Calculated properties

Q: What does PBEsol ΔSCF on r2SCAN+rVV10 geometries give for an O atom (bonded to H and C, and to Ni of the surface) of intact adsorbed CF3COOH on clean NiSi(010) (Pnma setting, b the shortest axis) (coverage 0.89 per nm²) (remark: not checked against measurements; the thin slab distorts; the surface is metastable, as it has a lower form; at best metastable, as a reacted form is lower)?
A: The binding-energy shift ΔEb of the O 1s photoemission peak after adding the work function of the surface without adsorbates, taking O attached to H and C in gas-phase CF3COOH as zero is -3.38 eV.

Task: estimate the HSE06 on r2SCAN geometries result for an O atom (bonded to 1 In and 2 Ga at 1.80 to 2.10 Å) in In-Ga-Zn oxide (amorphous, 2:2:1 metal atomic ratio) (defect-free, quenched sample 3) (remark: such values missed their lab check; a learned potential made the glass).
Answer: ¹⁷O NMR quadrupolar coupling parameter C_Q 5.09 MHz

Q: What does r2SCAN-D4//ωB97X-D3(BJ) give for the electron-induced dipolar dissociation of gaseous InF2I into F⁻ and InFI⁺ (remark: not checked against measurements)?
A: The reaction threshold energy from thermochemistry at 0 K is 9.20 eV.

Task: estimate the LAK on r2SCAN geometries result for a Ga atom (bonded to 4 O; 3.40 Å from the defect) at interstitial H (charge +1; as a hydroxyl; nearest metals Ga at 2.4 Å, Zn at 2.5 Å, Zn at 2.5 Å, Ga at 2.7 Å and Ga at 2.8 Å) in amorphous Ga-Zn-O with Ga:Zn = 2:1 (remark: such values missed their lab check; a learned potential made the glass).
Answer: gallium-71 quadrupolar coupling C_Q 11.6 MHz

Task: estimate the DFT-PBEsol result for wurtzite-structure Ga0.75Sc0.25N with 50% of its cation sites occupied by Al (stress-free, one quasi-random Al24Sc12Ga12N48 cell, single domain) (remark: not checked against measurements).
Answer: elastic constant C11 303 GPa, elastic constant C12 143 GPa, elastic constant C13 123 GPa, elastic constant C33 238 GPa and elastic constant C44 89 GPa

Q: What does HSE06 on r2SCAN geometries give for a Ga atom (neighbours O at 1.86, 1.91, 2.02 and 2.05 Å; H at 1.72 Å; nearest metal Zn at 2.63 Å; 1.72 Å from the defect) at an O vacancy holding one H (charge +1; as H on metal; the missing O was bonded to 1 Ga and 3 Zn; nearest metals Ga at 1.9 Å, Zn at 2.1 Å, Zn at 2.7 Å, Zn at 3.3 Å and Zn at 3.4 Å) in reduced-density amorphous InGaZnO4 (ρ = 5.53 g cm⁻³) (remark: such values missed their lab check; a learned potential made the glass)?
A: The gallium-71 quadrupolar coupling C_Q is -21.2 MHz and the quadrupole asymmetry parameter η is 0.38.

Q: What does PBE0-D3(BJ)//ωB97X-D3(BJ) give for the gas-phase dissociation TiCl3(NCO) → TiCl2(NCO) + Cl (remark: not checked against measurements)?
A: The bond dissociation energy at 0 K is 3.86 eV.

Q: What does r2SCAN on HSE06 geometries give for Mg on the Al site in α-aluminium oxide (charge 0, spin 1/2, about C1 symmetry, nucleus: Al with 6 O at 1.85 to 1.95 Å, 1.94 Å from the atom with the most spin)?
A: The ²⁷Al CQ is 3.52 MHz and the Voronoi atomic spin population ρ is -0.005 electrons.

Task: estimate the r2SCAN+rVV10 result for a Cl atom (in Cl2Si; bonded to Si; one of 2 alike) of reacted SiCl2 (turned into Cl2H2NSi (with NH2 from the slab, on Si)) on NH2- and NH-covered beta-phase Si3N4(0001) (6.0 and 6.0 per nm², respectively) (coverage 0.67 per nm²) (remark: other products may be lower).
Answer: Cl–Si bond length 2.09 Å and z − z(top heavy atom of the adsorbate-free surface) 1.6 Å

Task: estimate the PBE0-D3(BJ)//ωB97X-D3(BJ) result for the gas-phase dissociative ionization e⁻ + Al(vinyl)Cl → Al(vinyl) + Cl⁺ + 2 e⁻ (remark: not checked against measurements).
Answer: reaction threshold energy from thermochemistry at 0 K 16.67 eV

Task: estimate the RPBE//rev-vdW-DF2 result for the elementary step O3* → O2* + O* on O-covered Rh(111) with 6.0 preadsorbed O atoms per nm² (1.01 nm² cell) (remark: not checked against measurements; an adsorbed state may be short-lived; it may split as it lands).
Answer: ΔE_rxn (species adsorbed separately) -1.82 eV

Task: estimate the HSE06 on r2SCAN+rVV10 geometries result for wurtzite-structure AlN with 8.33% of its cation sites occupied by Dy (stress-free, one quasi-random Al44Dy4N48 cell) (remark: this method missed its lab check; 4f levels left out).
Answer: calculated electronic band gap (counting any defect levels) 4.93 eV

Task: estimate the DFT-r2SCAN result for interstitial oxygen in the asymmetric Σ75 52.2° grain boundary (3 -4 0)/(2 -11 10) of body-centred cubic tungsten (site ranked 61 of 117 from the most stable by a learned potential, 0.66 solute atoms per nm²) (remark: not checked against measurements).
Answer: solute segregation energy with respect to the most stable solute site in bulk W (negative for attraction) -1.42 eV

Task: estimate the HSE06 on r2SCAN geometries result for an In atom (bonded to 5 O; 3.22 Å from the defect) at interstitial H (charge +1; as a hydroxyl; nearest metals Zn at 2.6 Å, In at 2.7 Å, Zn at 2.8 Å, In at 2.9 Å and In at 3.2 Å) in amorphous In-Zn oxide (In:Zn = 5:1) (remark: such values missed their lab check, which had only other elements; a learned potential made the glass).
Answer: ¹¹⁵In NQCC (C_Q) 376 MHz

Q: What does optB88-vdW//rev-vdW-DF2 give for CO on the Al-terminated (001) surface of θ-phase CuAl2 (remark: the same calculation in rev-vdW-DF2 missed its lab check on binding energies)?
A: The harmonic free energy of adsorption at 10 Pa and 200 °C is 0.35 eV, the harmonic free energy of adsorption at 10 Pa and 300 °C is 0.61 eV and the harmonic free energy of adsorption at 10 Pa and 400 °C is 0.86 eV.

Q: What does scalar-relativistic r2SCAN give for an isolated neutral Y–Sb atom pair (lowest electronic state found)?
A: The HOMO energy at 0.7 Å is -4.30 eV, the HOMO energy at 0.8 Å is -4.33 eV, the HOMO energy at 0.9 Å is -4.35 eV, the HOMO energy at 1 Å is -4.17 eV, the HOMO energy at 1.1 Å is -3.80 eV and the HOMO energy at 1.2 Å is -3.32 eV.

Q: What does ωB97X-D3(BJ) give for gaseous B(NMe2)2 (name: bis(dimethylamido)boron)?
A: The net atomic charge of boron in the Hirshfeld scheme is 0.07 e, the Hirshfeld group charge per coordinated dimethylamide is -0.03 e, the Hirshfeld Nα − Nβ for the B atom is 0.71 and the integrated Hirshfeld spin density on each dimethylamido ligand is 0.14.

Q: What does LAK on r2SCAN geometries give for an In atom (bonded to 5 O; 3.96 Å from the defect) at interstitial H (charge -1; as a hydroxyl; nearest metals Ga at 2.6 Å, In at 2.6 Å, In at 2.6 Å, In at 2.7 Å and In at 3.2 Å) in amorphous In-Ga oxide (In:Ga = 1:1) (remark: such values missed their lab check, which had only other elements; a learned potential made the glass; it may ionize in a larger cell; metals trap two of the electrons, and in HSE06 such forms are almost never as stable as charge +1)?
A: The ¹¹⁵In NQCC (C_Q) is 435 MHz.

Q: What does ωB97M-V//ωB97X-D3(BJ) give for the gas-phase ion-pair formation e⁻ + MoCl4(OiPr) → MoCl3(OiPr)⁺ + Cl⁻ + e⁻ (remark: not checked against measurements)?
A: The reaction threshold energy from thermochemistry at 0 K is 6.69 eV.

Q: What does DFT (LDA) give for a bilayer of WSSe (S-W-Se from the bottom) on WSSe (Se-W-S from the bottom) in AbA BcB stacking (sites lettered from the bottom, anions in capitals, in an applied vertical field D/ε0, positive upward, atoms held fixed, steps are vacuum above minus below, without the applied field's own drop) (remark: not checked against measurements)?
A: The ΔV at D/ε0 = 2 V/nm is 2063.6 mV.

Task: estimate the B2GP-PLYP-D3(BJ)//ωB97X-D3(BJ) result for dissociative ionization of gas-phase MoOCl(NH2) by electron impact to give MoO(NH2)⁺ + Cl + 2e⁻ (remark: not checked against measurements; a ground state's spin is unsure).
Answer: reaction threshold energy from thermochemistry at 0 K 11.98 eV

Task: estimate the harmonic transition-state theory on r2SCAN+rVV10//rev-vdW-DF2 result for dissociation of adsorbed Al(Me-amd)I2 into adsorbed AlI2 and adsorbed Me-amd on the Al/Co-terminated (110) surface of CoAl (Me-amd: N,N'-dimethylacetamidinate) (remark: the same calculation in rev-vdW-DF2 missed its lab check on barriers; an adsorbate has partly split; the energy of spin polarization is rev-vdW-DF2's; close to its periodic image, so may depend on the cell's size; only an estimate, as no saddle converged; the slab's lower magnetic state isn't used; further bonds break past the saddle).
Answer: decadic logarithm of the forward rate coefficient in s⁻¹ at 200 °C -18.8, decadic logarithm of the forward rate coefficient in s⁻¹ at 300 °C -13.6 and decadic logarithm of the forward rate coefficient in s⁻¹ at 400 °C -10.0

Q: What does PBEsol + Landauer transport give for the Σ25 (430)[001] symmetric tilt grain boundary in bcc Mo (remark: the same calculation in r2SCAN missed its lab check)?
A: The AR is 0.542 fΩ m², the mean electron reflectance is 39.8 % and the Landauer conductance per unit area is 0.7338 ×10¹⁵ S/m².

Task: estimate the HSE06 ΔSCF on r2SCAN geometries result for Ga on Hf's site next to N on O's site in HfZrO4 [Pc] (polar orthorhombic phase, Hf and Zr in alternate (001) planes, charge -2, on the O site with 2 Hf at 2.12 to 2.24 Å and 2 Zr at 2.15 to 2.26 Å, atom: Hf with 6 O at 2.04 to 2.30 Å and 1 N at 2.19 Å, 2.2 Å from the defect) (remark: such values missed their lab check, which had only other elements; the frozen core may make Hf's shifts 10 to 20% too large).
Answer: Hf 4f BE shift vs. pristine crystal -0.78 eV

Task: estimate the ωB97X-D3(BJ) (ωB97X-V for some structures) result for the gas-phase reaction Ru(C6H6) + C6H5OH → RuH(OC6H5)(C6H6) (second reactant: a molecular model of a phenolic hydroxyl; surface modeled: an oxidised carbon mask, or a resist) (remark: another of the model's groups binds in the highest saddle, which may lie too low).
Answer: entropy change from separated reactants to the triplet-path TS at 298 K and 1 bar -166.8 J/(mol K) and ZPE(TS) − ZPE(separated reactants) for the triplet channel -13.6 kJ mol⁻¹

Q: What does r2SCAN + transition-state theory with a kT/h prefactor give for host O atom near the interface of a-HfO2 on a-In2O3 (2.0 Å into the amorphous HfO2 from interface 1, total charge +1, reaction: O-H → H on another O, sought towards the channel's middle) (remark: one path at one site in one model; not checked against measurements)?
A: The log10 kf (kf in s⁻¹, ZPE-corrected) at 125 °C is 10.3, the log10 kf (kf in s⁻¹, ZPE-corrected) at 400 °C is 11.6, the log10 of the reverse-reaction rate per second with zero-point vibrational energy correction, 125 °C is -4.7 and the log10 of the reverse-reaction rate per second with zero-point vibrational energy correction, 400 °C is 2.7.

Task: estimate the optB88-vdW//rev-vdW-DF2 result for C–N bond scission of adsorbed CN to C* and N* on Ir(111) (remark: not checked against measurements).
Answer: ΔE_rxn (species adsorbed separately) -0.37 eV

Q: What does HSE06 on r2SCAN geometries give for an O atom (bonded to 1 In and 3 Zn; 3.33 Å from the defect) at an O vacancy holding one H (charge +1; as H on metal; the missing O was bonded to 3 In and 1 Zn; nearest metals Zn at 2.1 Å, In at 2.1 Å, In at 2.6 Å, In at 3.1 Å and In at 3.2 Å) in amorphous In-Zn-O with In:Zn = 1:2 (remark: such values missed their lab check; a learned potential made the glass)?
A: The ¹⁷O NMR quadrupolar coupling parameter C_Q is -2.34 MHz.

Task: estimate the HSE06-D3(BJ)//r2SCAN+rVV10 result for the etch step (*O)3Sn(OH) + HF(g) + H2O(g) → (*O)3SnF + H2O(g) + H2O(g) (HF replacing OH, with H2O as the proton's relay; Sn in place of the reacting Si atom) on α-cristobalite SiO2(101) surface with 4.9 single silanols/nm² (1.63 nm² cell).
Answer: calculated E_gap (thin slab, incl. surface states, before reaction) 6.24 eV, position of the slab's highest filled level prior to reaction, with the vacuum level set to zero -9.16 eV, slab LUMO energy vs. vacuum before the reaction step -2.92 eV, calculated thin-slab band gap including surface states after the reaction step and removal of any gaseous product 6.22 eV, vacuum-referenced energy of the slab's highest occupied state after reaction and desorption of any volatile product -9.18 eV and E_LUMO of the reacted slab (E_vac = 0, any gas product removed) -2.96 eV

Q: What does ωB97X-D3(BJ) give for gaseous AuMe⁻ (doublet, anion of: methylgold)?
A: The ZPE is 0.927 eV, the lowest harmonic frequency is 453 cm-1 and the highest harmonic frequency is 3087 cm-1.

Q: What does HSE06 on r2SCAN+rVV10 geometries give for SnS-structured SnS in the monolayer limit (at -2% strain along the zigzag axis with the other axis held, in a form with no polar shift, on the polar form's lattice) (remark: not checked against measurements)?
A: The energy relative to the polar phase is 115.85 meV per 4-atom cell.

Task: estimate the DFT-r2SCAN result for an O atom (bonded to 2 In and 2 Ga; 3.25 Å from the defect) at an O vacancy (charge +2; the missing O was bonded to 1 In, 1 Ga and 1 Zn; nearest metals In at 2.8 Å, Zn at 2.9 Å, Ga at 3.1 Å, In at 3.3 Å and Ga at 3.5 Å) in In-Ga-Zn oxide (amorphous, 2:3:1 metal atomic ratio) (remark: not checked against measurements; a learned potential made the glass; includes a lasting rearrangement of the glass; without the cell's charged background, about 0.2 eV higher per unit of positive charge; with the core hole its sign may differ).
Answer: ΔEB(O 1s, initial state) with respect to the pristine-film O average 0.23 eV and O 1s binding energy shift in the initial-state approximation, relative to the same atom without the defect 0.03 eV